Calculated properties

harmonic transition-state theory on RPBE//rev-vdW-DF2 run on the reaction Ti(CH3CH(CH3)O)(NH2)* → Ti(CH3CH(CH3)OH)(NH)* on N/Ti-terminated TiN(100) finished: log10 of the forward rate coefficient in s⁻¹ at 200 °C = -9.2, log10 of the forward rate coefficient in s⁻¹ at 300 °C = -5.2, log10 of the forward rate coefficient in s⁻¹ at 400 °C = -2.5, log10(k_rev/s⁻¹) at 300 °C = 10.1
r2SCAN ΔSCF on r2SCAN+rVV10 geometries run on clean NiSi(010) (Pnma setting, b the shortest axis), C atom (bonded to O and Co, and to Si of the surface) of intact adsorbed CoCp(CO)2, coverage 0.89 per nm² (remark: its lab check passed, but had no case like this; the thin slab distorts; the surface is metastable, as it has a lower form; partly dissociated, with a bond stretched by over 18%; a bond of the surface opens) finished: C 1s binding energy (referenced to the Fermi level, calibrated to one measured line) = 285.50 eV
HSE06 on r2SCAN+rVV10 geometries run on 180° domain wall on the (100) plane of Pca2_1 HfO2, with the tetragonal pattern reversed and the polar layers in register, strained across the polar axis by +1.5% along a and 0% along b (remark: not checked against measurements) finished: calculated energy gap (of a single domain, on the supercell's k-mesh) = 6.11 eV, calculated energy gap (with the walls, on the supercell's k-mesh) = 5.80 eV, valence band maximum referenced to the monodomain VBM = 0.23 eV, conduction band offset relative to a single domain = -0.07 eV
DFT (PBEsol) run on cubic silicon (Si) (space group #227), in hydrostatic tension (remark: not checked against measurements) finished: ideal hydrostatic tensile strength (first maximum of the true stress) = 14.9 GPa, mean linear engineering strain at peak stress = 14 %
r2SCAN meta-GGA run on L12 Al3Sc(111) / 7 atomic planes of N-terminated rock-salt TiN(111) / L12 Al3Sc(111) junction, listed from the bottom up, matched at 1:4:1 surface cells, strained by up to 2.3%, close-packed rows parallel, the two leads aligned (remark: an idealized interface) finished: perpendicular distance from the topmost atomic plane of TiN to the first atomic plane of the Al3Sc above = 1.14 Å, minimum N-Al distance at the interface between the TiN and the upper Al3Sc = 1.99 Å, minimum N-Sc distance at the interface between the TiN and the upper Al3Sc = 2.17 Å, minimum Ti-Al distance at the interface between the TiN and the upper Al3Sc = 2.95 Å, minimum Ti-Sc distance at the interface between the TiN and the upper Al3Sc = 3.09 Å
r2SCAN+rVV10 run on clean Mo(110), MoCl5 adsorbed on a full inhibitor layer of aniline (bound by aniline → C6H6N* + ½ H2; 2.6 per nm²), 1.54 nm² cell (remark: the adsorbed precursor is ionized, so this holds only at about one per cell) finished: shortest distance from the molecule's Cl to an inhibitor's H = 2.27 Å, elevation of the precursor's Mo above the highest non-hydrogen atom of the undisturbed layer = 3.3 Å, adsorbate net charge from Bader analysis = -0.88 e
r2SCAN meta-GGA run on amorphous InGaZnO4 of low density (5.24 g/cm³), In atom (bonded to 6 O; to 5 O without the defect; 2.85 Å from the defect) at interstitial H (charge -1; as a hydroxyl; nearest metals Zn at 2.5 Å, Ga at 2.7 Å, In at 2.9 Å, Ga at 3.3 Å and Ga at 3.6 Å) (remark: such values missed their lab check, which had only other elements; a learned potential made the glass; metals trap two of the electrons, and in HSE06 such forms are almost never as stable as charge +1; includes a lasting rearrangement of the glass) finished: C_Q (e²qQ/h) of ¹¹⁵In = 187 MHz, EFG tensor asymmetry = 0.78
DD-r2SCAN run on alpha-quartz silica (space group #154), O-site N paired with interstitial H, in its lowest form at each charge (remark: not checked against measurements) finished: relaxation volume of the defect with charge +1, electron chemical potential at the VBM = 1.9 Å³, Ω_rel for q = +1 with EF at the conduction-band minimum = 22.6 Å³
PBE0-D3(BJ)//ωB97X-D3(BJ) run on the product complex of the gas-phase ligand exchange Pt(CH2CHCH2)2 + SiH2Cl2 → Pt(CH2CHCH2)Cl + SiH2ClCH2CHCH2, singlet (remark: not checked against measurements) finished: enthalpy change from the free reactants at 298 K = -43.0 kJ mol⁻¹
r2SCAN meta-GGA run on Co-segregated Cu(111)/3C-SiC(-1-1-1) coincidence interface, C-terminated, one solute atom per 0.72 nm², matched at 13:9 surface cells, rotated by 13.9°, SiC strained by -1.4% and -1.4% (remark: not checked against measurements; an idealized interface, with no sites tried inside the SiC; may not be fully relaxed) finished: free-surface segregation energy of a solute from a substitutional site in bulk Cu to the Cu fracture surface (negative if bound) = 0.01 eV
rev-vdW-DF2 run on Ir(100) with one Ir atom 1.8 Å below the surface replaced by O, O relaxes off the site (remark: the real surface reconstructs, unlike this one; metastable, as the impurity lies over 1 eV lower away from the site) finished: height h of O above the top atoms of the bare surface = -2.50 Å, O displacement from the ideal lattice site = 1.20 Å, d_min(O–Ir) = 2.00 Å, Bader effective charge of O = -0.76 e, maximum host-atom displacement Δr_max = 0.21 Å
rev-vdW-DF2 run on the reaction N2H4* → NH2NH* + H* on Rh(111) (remark: this method missed its lab check) finished: transition-state energy relative to the adsorbed reactant = 0.83 eV, transition-state energy relative to the gas-phase reactant = -0.73 eV
ωB97M-V//ωB97X-D3(BJ) run on gas-phase dissociation MoMeF3⁻ → MoF3 + CH3⁻ (remark: not checked against measurements) finished: fragmentation energy at 0 K = 3.55 eV
ωB97M-V with measured sublimation enthalpies and rev-vdW-DF2's formation energy of the solid run on reaction Ni(EtCp)2(g) + 2 SiH3CH3(g) → NiSi2(s) + 2 cyclo[C(CCH2)CHCHCHCH](g) + 6 H2(g) + 2 CH3(g) (remark: this method missed its lab check) finished: reaction enthalpy at 298 K = 8.12 eV
r2SCAN meta-GGA run on tetragonal tantalum arsenide (TaAs) (space group #109), freestanding [110]-oriented nanowire, 0.95 nm in diameter,, 20 atoms per repeat, as Ta10As10 finished: fraction of bulk bonds broken in the ideal cut (bond cutoff 3.13 Å) = 23 %, fraction of atoms with CN < CN_bulk in the ideal bulk-truncated structure = 70 %
RPBE on r2SCAN geometries run on W (space group Pm-3n), Ru on W's site, the lowest of the inequivalent sites (remark: not checked against measurements) finished: E_sol(Ru) vs. bulk Ru = -0.02 eV
ωB97X-D3(BJ) run on the gas-phase ligand exchange Nb((CH3)3CN)(N(CH3)2)3 + SiH2Cl2 → Nb((CH3)3CN)(N(CH3)2)2Cl + SiH2ClN(CH3)2 finished: length of the new niobium–chlorine bond in the first reaction product = 2.36 Å, Mayer bond order (MBO) of the newly formed Nb–Cl bond in the first product = 0.91, q_Nb (Hirshfeld, product 1) = 0.74 e, length of the new silicon–nitrogen bond in the second reaction product = 1.70 Å, Si-N Mayer BO (bond formed, product 2) = 1.21, q_Hirshfeld(Si) in product 2 = 0.36 e
HISS + one-dimensional multiphonon theory with HSE06 coupling run on HfZrO4 (space group Pc), Mg on Hf's site, net spin 1 μB at charge +1 and 0 μB at charge 0, in a metastable form at charge 0 (remark: the same atoms are lower as another defect; the host also self-traps holes; such values missed their lab check badly, and real capture can be far faster) finished: direct NMP hole capture cross section, 300 K, charge state 0 = 8.2e-15 cm²
B2GP-PLYP-D3(BJ)//ωB97X-D3(BJ) run on gaseous HfEt(NMe2)3, name: tris(dimethylamido)(ethyl)hafnium (remark: not checked against measurements; the ion is at best metastable) finished: EA (adiabatic) = -0.70 eV, anion vertical detachment energy = 0.30 eV
HSE06 hybrid DFT run on anatase (titanium dioxide), Ti-site Fe, charge -2, spin 2, about D2d symmetry, nucleus: O with 2 Ti at 1.87 to 1.88 Å and 1 Fe at 2.11 Å, 2.11 Å from the atom with the most spin, mean of 2 alike finished: p contribution to the site's PAW-sphere spin magnetisation = 0.042 electrons
B3LYP-D4/C-PCM run on the second intermediate in the aqueous cleavage of the Si-N bond of Si(NH2)3-NHSiH3 (a cluster model of silicon nitride) by water, 3 further explicit waters, in pure water, associative path; at this point: adduct finished: silicon–nitrogen separation along the bond to the leaving group = 2.047 Å, Si–O distance to the incoming group = 1.649 Å, angle between the newly bound group and the leaving group at the reaction center = 88 deg
rev-vdW-DF2 run on decomposition of CH3CH2CH3* to CH3CH2CH2* and H* on the Sc/Si-terminated (010) surface of ScSi indexed with c < a < b (remark: this method missed its lab check; the program warned about an electronic state) finished: transition-state energy relative to the adsorbed reactant = 1.19 eV, transition-state energy relative to the gas-phase reactant = 0.68 eV
rev-vdW-DF2 run on atomic F on the mixed Al/Ir-terminated IrAl(110) surface finished: adsorption zero-point energy difference, adsorbed minus free state = 0.05 eV, Bader charge on the adsorbate (net) = -0.88 e, Δφ on adsorption at 1.02 nm² per adsorbate = 0.53 eV, highest unscaled harmonic adsorbate frequency ω_max = 566 cm^-1
RPBE//rev-vdW-DF2 run on adsorbed layer of CH3C on Si-terminated NbSi2(10-12), 1.53 nm² cell (remark: not checked against measurements) finished: E_f per adsorbate at 0.7 nm⁻² (average, referenced to CH4(g) and H2(g)) = 2.03 eV, E_f per adsorbate at 2.6 nm⁻² (average, referenced to CH4(g) and H2(g)) = 2.14 eV, E_f per adsorbate at 3.9 nm⁻² (average, referenced to CH4(g) and H2(g)) = 2.27 eV, E_f per adsorbate at 4.6 nm⁻² (average, referenced to CH4(g) and H2(g)) = 2.41 eV